We ran PBEsol on tetragonal SnPt2AgSr in I-4m2, no. 119 and found that its average DOS within approximately ±0.2 eV of the Fermi level is 0.448 states/eV per atom, its Hill shear modulus is 22.30 GPa, its Young's modulus E in the Hill approximation is 62.25 GPa, its elastic stiffness c11 is 113.9 GPa, its elastic stiffness c12 is 76.64 GPa and its elastic stiffness c13 is 98.73 GPa.

When monoclinic YAcNa2Te2S2 in P2/m, no. 10 is calculated with rVV10 (remark: doubtful: it includes the strain energy of another functional's geometry), the energy relative to the composition-weighted average of Na2AcYS4 and Na2AcYTe4 in their P2/m forms is 79.61 meV per atom.

When hexagonal molybdenum ditelluride (-0.5% uniaxial strain parallel to [1-100]) is calculated with LDA, the strain energy is 0.255 meV per atom and the uniaxial tensile stress (negative in compression) is -0.654 GPa.

We ran HSE06 on tetragonal cesium tellurate in I4/mmm, no. 139 and found that its elastic stiffness c13 is 9.39 GPa, its elastic stiffness c33 is 10.08 GPa, its elastic stiffness c44 is 8.83 GPa, its Poisson's ratio from the Hill-averaged bulk and shear moduli is 0.161, its polycrystalline longitudinal elastic wave velocity vl is 3.147 km/s and its transverse wave speed cT in a polycrystalline solid is 2.001 km/s.

We ran PBEsol on MgMo2Rh3 in P4/mmm and found that its incompressibility is 208 GPa.

We ran HSE06 on rhombohedral YLi2RbCl6 in R-3, no. 148 ([0001], [1-100] shear strain component = +1.8%) and found that its mean nearest-neighbour (NN) spacing is 2.621 Å, its smallest first-neighbour distance of chlorine is 2.533 Å and its maximum distance from Cl to its first-shell neighbors is 2.703 Å.

We ran PBEsol on rhombohedral ZnHf2N in R-3m, no. 166 and found that its frequency of the lowest Γ-point optical mode (negative values denote imaginary frequencies) is 116.4 cm⁻¹, its ab-plane electron-phonon resistivity at 300 K is 22.78 uOhm cm, its c-axis ρe-ph at 300 K is 33.87 uOhm cm, its EPC constant λ is 0.414 and its mean free path of electrons at 300 K is 6.151 nm.

We ran r2SCAN+D3(BJ) on TaW5 in Cmmm (at 6 GPa) and found that its theoretical band gap is 0.00 eV.